When the reaction Co(C5H5)* + H2 → CoH(C5H5)* + H* (with that H on an atom that held the fragment) on Cu2O(100) with 5.6 bridging OH per nm² (a model of copper's native oxide), carrying the product of O-H* + CoCp2 → O-Co(C5H5)* + CpH (surface cell area 1.43 nm²) is calculated with optB88-vdW//r²SCAN+rVV10 (remark: not checked against measurements; a bond of the adsorbed molecule is much longer than in the gas; a spin crossing wasn't calculated; the precursor's own reaction is doubtful), the energy barrier with respect to the adsorbed state is 0.72 eV.